| Formula | Space group | Case | Theory | Remark | Result |
|---|---|---|---|---|---|
| elpasolite Rb2NaTiF6 | - | substitutional S impurity at the F site (SF), substitution level 1/24 | r2SCAN | - | net spin moment of the cell 2.871 μB; largest spin moment on one atom 0.759 μB |
| ordered Ga0.625Al0.375As | R3m | substitutional Pb impurity at the Al site (PbAl) (site 2 of 3), substitution level 1/9 | PBEsol+D3 | doubtful: it includes the strain energy of another functional's geometry | substitution energy 1.9 eV |
| Rh4InSe8 | F-43m | (001) surface, t_film = 5.3 Å | PBEsol | - | surface energy 0.4 J/m² |
| SrO2 | Cmcm | Lu substituting for Sr, 1 in 12 | r2SCAN+D3(BJ) | - | net spin moment of the cell 1 μB; largest spin moment on one atom 0.489 μB |
| Ca8RhAg2 | C2/m | (110) surface, t_film = 10.0 Å | HSE06 | doubtful: it includes the strain energy of another functional's geometry | surface energy 0.4 J/m² |
| Mn3FeS6 | R-3 | - | PBEsol | - | density of states within about 0.4 eV of the Fermi level 0.552 states/eV per atom; spin polarisation near the Fermi level -17.29 %; largest spin moment on one atom 2.336 μB |
| Ni3C (trinickel carbide) | P6322 | (11-20) surface, t_film = 4.5 Å | HSE06 | - | work function 4.7 eV |
| CaAl2S2Se2 | Cccm | neutral vacancy on the Se sublattice (VSe), 56-atom supercell, referenced to the pure elements | rev-vdW-DF2 | doubtful: it includes the strain energy of another functional's geometry | defect formation energy 3.3 eV |
| Ta6Mo | - | (10-11)-oriented film, film thickness ~8 Å, {653}-oriented with respect to the parent cubic axes, Hf in place of the outermost Ta | r2SCAN | - | work function 3.6 eV |
| Zn2Cr3O8 | C2/m | (100) surface, t_film = 9.5 Å | r2SCAN | - | ionization potential 5.9 eV |
| SrPtIn | - | (001)-oriented film, roughly 14 angstroms thick, using the ordered phase's crystallographic axes | HISS | - | work function 3.6 eV |
| K3YCl6 | R-3 | - | PET-MAD-S 1.6+D3(BJ) (machine-learned potential) | - | volume 32 Å³ per atom |
| HfSe5 | Cmcm | 2D form, 1-layer slab | BEEF-vdW | - | cleavage energy 0.2 J/m² |
| MgScIrNi | F-43m | - | PBEsol+DMFT | - | largest lasting moment of a d shell in the paramagnet 0.088 μB; largest instantaneous moment of a d shell 0.961 μB; mass enhancement of the quasiparticles 1.199 |
| BaPdAg2In4 | R-3m | (10-10) surface, t_film = 5.4 Å | r2SCAN | - | surface energy 0.7 J/m² |
| Y8Ge3TeSe4 | R-3m | neutral native Ge interstitial (Ge_i), supercell of 32 atoms | r2SCAN | - | density of states within about 0.4 eV of the Fermi level 0.283 states/eV per atom |
| W3MoS2Se6 | Cm | substitutional Nb impurity at the W site (NbW) (next to 6 Se), substitution level 1/6 | rVV10 | - | substitution energy -0.8 eV |
| Ti4TaRu3Al2 | P4mm | (110) surface, t_film = 8.5 Å | HSE06 | - | work function 4.5 eV |
| Ti2Pt3 | Cmcm | (010) surface, 9.5 Å film | rev-vdW-DF2 | - | density of states within about 0.2 eV of the Fermi level 0.764 states/eV per atom |
| Cu7Al | Fm-3m | substitutional Zn impurity at the Al site (ZnAl), substitution level 1/4 | r2SCAN+SOC | - | substitution energy 0.5 eV |
| Mg3Y2Au4 | P-3m1 | (10-10) surface, t_film = 16.4 Å | r2SCAN+D3(BJ) | doubtful: the cells may differ in a second way, such as a distortion that only some of them made, so their differences needn't come from the stated change | work function 3.4 eV |
| Fe4Zn3 | - | (001)-oriented film, film thickness ~10 Å, {100}-oriented with respect to the parent cubic axes, Hg in place of the outermost Zn | PBEsol | - | density of states within about 0.2 eV of the Fermi level 0.924 states/eV per atom; spin polarisation near the Fermi level -27.80 %; largest spin moment on one atom 2.359 μB |
| BaLaAgO4 | I4mm | - | PBEsol | doubtful: it relaxed to a cell whose proportions differ from the given one's by over 8% | density of states within about 0.4 eV of the Fermi level 0.227 states/eV per atom |
| Hf2SnSiO8 | Imm2 | - | PBEsol | - | bulk modulus 221 GPa |